Simulation summary

Calculations on YPd5Si2 in Immm with r²SCAN yield an optical absorption per unit volume of a small spherical particle in water between 400 and 700 nm of 21 μm²/μm³ and an optical absorption per unit volume of a small spherical particle in water between 700 and 1350 nm of 4.7 μm²/μm³.

With r²SCAN, we obtain for Ir2 Rh3 Zn1 in P4/mmm an optical absorption per unit volume of a small spherical particle in water between 400 and 700 nm of 8.2 μm²/μm³ and an optical absorption per unit volume of a small spherical particle in water between 700 and 1350 nm of 2.2 μm²/μm³.